formula & case & method & remark & result \\
\hline
amorphous SiO$_{2}$ with 4.1 OH per 100 Å² of surface & benzenethiol adsorbed, lateral cell area 1.45 nm², under 10 Pa of gas & transition-state theory on rev-vdW-DF2//r2SCAN+rVV10 & not checked against measurements; one patch of a glass that a learned potential made; the slab has a lower form & log10(θ) at adsorption-desorption equilibrium for the intact molecule, 250 °C, reactions ignored -5.6 \\
clean (0001) facet of Ru & tetrakis(dimethylamido)titanium adsorbed on a full inhibitor layer of aniline (bound by aniline → C6H6N* + ½ H2; 1.9 per nm²), lateral cell area 1.57 nm², under 10 Pa of gas & transition-state theory on r2SCAN+rVV10 & not checked against measurements; with estimated vibrations & log10(θ) at adsorption-desorption equilibrium for the intact molecule, 250 °C, reactions ignored -6.3 \\
clean (111) facet of Cu & bis(ethylcyclopentadienyl)ruthenium adsorbed on a full inhibitor layer of hexafluoroacetylacetone (enol) (bound by Hhfac → C5HO2F6* + ½ H2; 2.7 per nm²), less one molecule per cell,, lateral cell area 1.48 nm², under 10 Pa of gas & transition-state theory on optB88-vdW//r2SCAN+rVV10 & not checked against measurements; the inhibitors move aside, over an unknown barrier; with estimated vibrations & log10(θ) at adsorption-desorption equilibrium for the intact molecule, 250 °C, reactions ignored -0.7 \\
amorphous HfO$_{2}$ with 6.7 OH per 100 Å² of surface & bis(ethylcyclopentadienyl)ruthenium adsorbed on a full inhibitor layer of 3-hexyne (bound by hexyne + H* → C6H11*; 2.5 per nm²), lateral cell area 1.19 nm², under 10 Pa of gas & transition-state theory on HSE06-D3(BJ)//r2SCAN+rVV10 & not checked against measurements; one patch of a glass that a learned potential made; with estimated vibrations & log10(θ) at adsorption-desorption equilibrium for the intact molecule, 250 °C, reactions ignored -7.9 \\
amorphous TiO$_{2}$ with 4.1 OH per 100 Å² of surface & bis(ethylcyclopentadienyl)ruthenium adsorbed on a full inhibitor layer of (dimethylamino)trimethylsilane (bound by SiMe3(NMe2) + H* → SiC3H9* + C2H7N; 3.4 per nm²), lateral cell area 1.46 nm², under 10 Pa of gas & transition-state theory on rev-vdW-DF2//r2SCAN+rVV10 & not checked against measurements; one patch of a glass that a learned potential made; with estimated vibrations & log10(θ) at adsorption-desorption equilibrium for the intact molecule, 250 °C, reactions ignored -8.9 \\
bare Mo(110) & (cyclopentadienyl)indium adsorbed, 1.12 nm² cell, gas at 10 Pa & transition-state theory on r2SCAN+rVV10 & the adsorbed molecule has a nearly broken bond & log10(θ) at adsorption-desorption equilibrium for the intact molecule, 250 °C, reactions ignored 0.0 \\
bare W(110) & bis(tert-butylimido)bis(dimethylamido)molybdenum adsorbed on a full inhibitor layer of aniline (bound by aniline → C6H6N* + ½ H2; 2.0 per nm²), less one molecule per cell,, 1.48 nm² cell, gas at 10 Pa & transition-state theory on rev-vdW-DF2//r2SCAN+rVV10 & not checked against measurements; with estimated vibrations & log10(θ) at adsorption-desorption equilibrium for the intact molecule, 250 °C, reactions ignored 0.0 \\
hydroxylated m-ZrO$_{2}$($\bar{1}$11) surface (4.5 bridging OH/nm²) & HfCl4 adsorbed on a full inhibitor layer of butanethiol (bound by BuSH + OH* → C4H9S* + H2O; 3.0 per nm²), lateral cell area 1.33 nm², under 10 Pa of gas & transition-state theory on HSE06-D3(BJ)//r2SCAN+rVV10 & not checked against measurements; with estimated vibrations & log10(θ) at adsorption-desorption equilibrium for the intact molecule, 250 °C, reactions ignored 0.0 \\
a-Si$_{3}$N$_{4}$ slab terminated by NH$_{2}$ (4.3 nm⁻²) and NH (4.3 nm⁻²) & RuO4 adsorbed on a full inhibitor layer of butanal (bound by butanal → C4H8O*; 0.9 per nm²), lateral cell area 1.16 nm², under 10 Pa of gas & transition-state theory on r2SCAN+rVV10 & not checked against measurements; one patch of a glass that a learned potential made; the slab has a lower form; with estimated vibrations & log10(θ) at adsorption-desorption equilibrium for the intact molecule, 250 °C, reactions ignored -4.6 \\
amorphous Al2O3 with 7.2 OH per nm², carrying the product of MoCl5 → MoCl4* + Cl* (with one of the surface's O pulled off it and onto the Mo in the product's settled form, so that the unit has no bond to the surface) & H2 adsorbed, 1.11 nm² cell, gas at 10 Pa & transition-state theory on HSE06-D3(BJ)//r2SCAN+rVV10 & not checked against measurements; one patch of a glass that a learned potential made; the precursor's own reaction is doubtful; the slab has a lower form & log10(θ) at adsorption-desorption equilibrium for the intact molecule, 250 °C, reactions ignored -6.8 \\
bare (001) face of TiSi$_{2}$ in the C54 structure (Strukturbericht notation) & tricarbonyl(trimethylenemethane)ruthenium adsorbed on a full inhibitor layer of 3-hexyne (bound by hexyne → C6H9* + H*; 2.6 per nm²), lateral cell area 1.57 nm², under 10 Pa of gas & transition-state theory on r2SCAN+rVV10 & not checked against measurements; the slab has a lower form; with estimated vibrations & log10(θ) at adsorption-desorption equilibrium for the intact molecule, 250 °C, reactions ignored -9.3 \\
pristine TiN(100) & MoCl5 adsorbed on a full inhibitor layer of benzotriazole (bound by benzotriazole → C6H4N3* + ½ H2; 5.0 per nm²), lateral cell area 1.78 nm², under 10 Pa of gas & transition-state theory on r2SCAN+rVV10 & not checked against measurements; its electronic state is in doubt; the adsorbed precursor is ionized, so this holds only at about one per cell; with estimated vibrations & log10(θ) at adsorption-desorption equilibrium for the intact molecule, 400 °C, reactions ignored -4.5 \\